crystal; space group; method; mean atomic volume [Å3/atom]
Pt6Zn2PbSb3; Pm; DFT (PBEsol); 19.2
Au2AlGaGe2Se8; C2; DFT (PBEsol); 24.1
TiVMo2N4; P3m1; MACE-MPA-0 (machine-learned potential); 9.7
Sc3GeTe2; C2/c; PET-OMat-S (machine-learned potential); 24.2